{"compound": "Bi4 Fe5 O15 Sr1", "space_group": "P1", "method": "r2SCAN+U shifted to the HSE06 gap", "refractive index in the long-wavelength limit": 2.54, "ε_∞": 6.47, "index of refraction at 589 nm": 2.17, "optical anisotropy Δn in the long-wavelength limit": 0.329, "double refraction for 589 nm light": 0.293, "direct absorption onset at α = 1 μm⁻¹ [eV]": 1.18}
{"compound": "At2 Gd2 Ge1", "space_group": "R-3m", "method": "r2SCAN+rVV10 shifted to the HSE06 gap", "refractive index in the long-wavelength limit": 3.46, "ε_∞": 12.0, "index of refraction at 589 nm": 2.76, "optical anisotropy Δn in the long-wavelength limit": 0.758, "double refraction for 589 nm light": 1.304, "direct absorption onset at α = 1 μm⁻¹ [eV]": 0.82}
{"compound": "Ba4 Fe2 I5 S4", "space_group": "I4/m", "method": "r2SCAN+rVV10 shifted to the HSE06 gap", "refractive index in the long-wavelength limit": 2.16, "ε_∞": 4.67, "index of refraction at 589 nm": 2.28, "optical anisotropy Δn in the long-wavelength limit": 0.094, "double refraction for 589 nm light": 0.150, "direct absorption onset at α = 1 μm⁻¹ [eV]": 2.71}
{"compound": "Na3 Pm2 Se6 Tm1", "space_group": "C2/m", "method": "r2SCAN+rVV10 shifted to the HSE06 gap", "refractive index in the long-wavelength limit": 2.38, "ε_∞": 5.67, "index of refraction at 589 nm": 2.55, "optical anisotropy Δn in the long-wavelength limit": 0.138, "double refraction for 589 nm light": 0.188, "V_d": 10}
{"compound": "NiPS3", "space_group": "C2/m", "method": "r2SCAN+rVV10 shifted to the HSE06 gap", "refractive index in the long-wavelength limit": 2.65, "ε_∞": 7.03, "index of refraction at 589 nm": 2.87, "optical anisotropy Δn in the long-wavelength limit": 0.478, "double refraction for 589 nm light": 0.632, "V_d": 8.0}
{"compound": "Ga1 Mn1 Se3", "space_group": "C2/m", "method": "r2SCAN+rVV10 shifted to the HSE06 gap", "refractive index in the long-wavelength limit": 3.63, "ε_∞": 13.2, "index of refraction at 589 nm": 2.84, "optical anisotropy Δn in the long-wavelength limit": 0.888, "double refraction for 589 nm light": 0.437, "direct absorption onset at α = 1 μm⁻¹ [eV]": 0.66}
{"compound": "RbCdBrCl2", "space_group": "P4/mmm", "method": "r2SCAN+rVV10 shifted to the HSE06 gap", "refractive index in the long-wavelength limit": 1.80, "ε_∞": 3.23, "index of refraction at 589 nm": 1.84, "optical anisotropy Δn in the long-wavelength limit": 0.040, "double refraction for 589 nm light": 0.050, "V_d": 25}
{"compound": "Rb4OsN3", "space_group": "P-1", "method": "r2SCAN+rVV10 shifted to the HSE06 gap", "refractive index in the long-wavelength limit": 2.10, "ε_∞": 4.40, "index of refraction at 589 nm": 1.93, "optical anisotropy Δn in the long-wavelength limit": 0.202, "double refraction for 589 nm light": 0.445, "direct absorption onset at α = 1 μm⁻¹ [eV]": 1.24}
{"compound": "TlAlF4", "space_group": "I4/mcm", "method": "r2SCAN shifted to the HSE06 gap", "refractive index in the long-wavelength limit": 1.68, "ε_∞": 2.83, "index of refraction at 589 nm": 1.71, "optical anisotropy Δn in the long-wavelength limit": 0.063, "double refraction for 589 nm light": 0.073, "V_d": 35}
{"compound": "Na3 Sc2 Te6 Ti1", "space_group": "C2/m", "method": "r2SCAN+rVV10 shifted to the HSE06 gap", "refractive index in the long-wavelength limit": 2.90, "ε_∞": 8.40, "index of refraction at 589 nm": 3.44, "optical anisotropy Δn in the long-wavelength limit": 0.395, "double refraction for 589 nm light": 0.752, "direct absorption onset at α = 1 μm⁻¹ [eV]": 1.28}
{"compound": "C11H11N5O4", "space_group": "P-1", "method": "r2SCAN+rVV10 shifted to the HSE06 gap", "refractive index in the long-wavelength limit": 1.83, "ε_∞": 3.36, "index of refraction at 589 nm": 1.91, "optical anisotropy Δn in the long-wavelength limit": 0.530, "double refraction for 589 nm light": 0.644, "V_d": 13}
{"compound": "Cl6 In2 Np1", "space_group": "P42/mnm", "method": "r2SCAN+rVV10 shifted to the HSE06 gap", "refractive index in the long-wavelength limit": 1.96, "ε_∞": 3.83, "index of refraction at 589 nm": 2.16, "optical anisotropy Δn in the long-wavelength limit": 0.031, "double refraction for 589 nm light": 0.035, "direct absorption onset at α = 1 μm⁻¹ [eV]": 1.98}
{"compound": "α-PbBiVO5", "method": "r2SCAN shifted to the HSE06 gap", "refractive index in the long-wavelength limit": 2.19, "ε_∞": 4.81, "index of refraction at 589 nm": 2.27, "optical anisotropy Δn in the long-wavelength limit": 0.064, "double refraction for 589 nm light": 0.076, "V_d": 21}
{"compound": "Ba2AlTaS6", "space_group": "R-3m", "method": "r2SCAN shifted to the HSE06 gap", "refractive index in the long-wavelength limit": 2.87, "ε_∞": 8.26, "index of refraction at 589 nm": 3.83, "optical anisotropy Δn in the long-wavelength limit": 0.151, "double refraction for 589 nm light": 0.505, "direct absorption onset at α = 1 μm⁻¹ [eV]": 1.83}
{"compound": "Br5 Cl1 Na6", "space_group": "C2/m", "method": "r2SCAN+rVV10 shifted to the HSE06 gap", "refractive index in the long-wavelength limit": 1.68, "ε_∞": 2.81, "index of refraction at 589 nm": 1.70, "optical anisotropy Δn in the long-wavelength limit": 0.000, "double refraction for 589 nm light": 0.000, "V_d": 38}
{"compound": "LaNbO4", "space_group": "I41/amd", "method": "r2SCAN shifted to the HSE06 gap", "refractive index in the long-wavelength limit": 1.93, "ε_∞": 3.74, "index of refraction at 589 nm": 1.97, "optical anisotropy Δn in the long-wavelength limit": 0.137, "double refraction for 589 nm light": 0.146, "V_d": 38, "experiment": "LaNbO4 (fergusonite, C2/c): refractive index = 2.094 (single crystal, middle principal value)"}
{"compound": "Tutton's salt Rb2Fe(SO4)2·6H2O", "method": "r2SCAN+U shifted to the HSE06 gap", "refractive index in the long-wavelength limit": 1.52, "ε_∞": 2.31, "index of refraction at 589 nm": 1.53, "optical anisotropy Δn in the long-wavelength limit": 0.013, "double refraction for 589 nm light": 0.014, "V_d": 74, "experiment": "refractive index = 1.4977 (at 589 nm, greatest principal value), size of the birefringence = 0.0162 (monoclinic Tutton's salt, single crystal, at 589 nm)"}
{"compound": "H13 Mg4 Na1 Os2", "space_group": "P63/mmc", "method": "r2SCAN shifted to the HSE06 gap", "refractive index in the long-wavelength limit": 2.05, "ε_∞": 4.19, "index of refraction at 589 nm": 2.09, "optical anisotropy Δn in the long-wavelength limit": 0.042, "double refraction for 589 nm light": 0.047, "V_d": 32}
{"compound": "Ac2 O6 Ti1 Zn1", "space_group": "P4mm", "method": "r2SCAN shifted to the HSE06 gap", "refractive index in the long-wavelength limit": 2.13, "ε_∞": 4.55, "index of refraction at 589 nm": 2.18, "optical anisotropy Δn in the long-wavelength limit": 0.064, "double refraction for 589 nm light": 0.070, "V_d": 36}
{"compound": "K2 Po4 Ra1 Sn1", "space_group": "I-42m", "method": "r2SCAN+rVV10 shifted to the HSE06 gap", "refractive index in the long-wavelength limit": 2.80, "ε_∞": 7.86, "index of refraction at 589 nm": 4.27, "optical anisotropy Δn in the long-wavelength limit": 0.029, "double refraction for 589 nm light": 0.632, "direct absorption onset at α = 1 μm⁻¹ [eV]": 1.66}
{"compound": "Ba1 Mn1 S2", "space_group": "Pnma", "method": "r2SCAN+rVV10 shifted to the HSE06 gap", "refractive index in the long-wavelength limit": 2.31, "ε_∞": 5.32, "index of refraction at 589 nm": 2.44, "optical anisotropy Δn in the long-wavelength limit": 0.047, "double refraction for 589 nm light": 0.050, "V_d": 13}
{"compound": "C8H20I4N2Pb", "space_group": "P21/c", "method": "r2SCAN+rVV10 shifted to the HSE06 gap", "refractive index in the long-wavelength limit": 1.98, "ε_∞": 3.93, "index of refraction at 589 nm": 2.11, "optical anisotropy Δn in the long-wavelength limit": 0.073, "double refraction for 589 nm light": 0.136, "direct absorption onset at α = 1 μm⁻¹ [eV]": 2.71}
{"compound": "Br8 Mn1 Pb2 Sn1", "space_group": "P2/m", "method": "r2SCAN+U+rVV10 shifted to the HSE06 gap", "refractive index in the long-wavelength limit": 2.21, "ε_∞": 4.90, "index of refraction at 589 nm": 2.35, "optical anisotropy Δn in the long-wavelength limit": 0.050, "double refraction for 589 nm light": 0.068, "V_d": 12}
{"compound": "Bi2 Li2 Na2 Sr1", "space_group": "R-3m", "method": "r2SCAN shifted to the HSE06 gap+SOC", "refractive index in the long-wavelength limit": 3.23, "ε_∞": 10.5, "index of refraction at 589 nm": 4.04, "optical anisotropy Δn in the long-wavelength limit": 0.139, "double refraction for 589 nm light": 0.137, "direct absorption onset at α = 1 μm⁻¹ [eV]": 0.69}